Simulation summary

formula & space group & system & method & remark & result \\
\hline
PbCdSn2Se4 & C2/m & -1.5% biaxial strain in the (010) plane & PET-OMat-S (machine-learned potential) & - & energy relative to the unstrained cell 2.736 meV/atom; mean in-plane stress, positive in tension -1.080 GPa \\
RbBaHgBi & F-43m & - & PET-MAD-S 1.6 (machine-learned potential) & - & longitudinal speed of sound in a polycrystal 2.437 km/s; transverse speed of sound in a polycrystal 1.408 km/s; elastic Debye temperature 136.6 K \\
S$_{2}$Se$_{4}$Ti$_{3}$ & P3m1, trigonal & -0.5% biaxial strain parallel to (0001) & rVV10 & - & lowest optical phonon at the zone centre (negative if imaginary) 24.91 cm⁻¹ \\
epsilon-Fe$_{3}$N & - & - & HSE12s & - & calculated band gap 0.00 eV \\
Y2Cu2In & Immm & - & DFT-HSE06 & - & density of states within about 0.2 eV of the Fermi level 0.561 states/eV per atom \\
In$_{2}$NiPd & P4/mmm, tetragonal & applied [001]–[100] shear of +6.75% & DFT-r2SCAN & without LO-TO splitting & highest zone-center phonon frequency 209 cm⁻¹ \\
Au$_{2}$BaMg & R-3m, rhombohedral & - & DFT-HSE06 & - & lowest optical phonon at the zone centre (negative if imaginary) 63.99 cm⁻¹ \\
AgBaLaO$_{4}$ & I4mm, tetragonal & - & DFT-r2SCAN & - & density of states within about 0.2 eV of the Fermi level 0.250 states/eV per atom \\
TaPO5 & P4/nmm & - & r2SCAN+D3(BJ) & - & formation energy -2.81 eV per atom \\
CrCo5 & P4/mmm & - & DFT-r2SCAN & without LO-TO splitting & highest zone-center phonon frequency 298 cm⁻¹ \\
AuF$_{6}$Fe & R-3, rhombohedral & - & DFT-HSE06 & without LO-TO splitting & highest zone-center phonon frequency 586 cm⁻¹ \\
Ga5AsSb4 & Cm & on the lattice of In5AsSb4 & DFT-r2SCAN & - & lowest optical phonon at the zone centre (negative if imaginary) 55.49 cm⁻¹ \\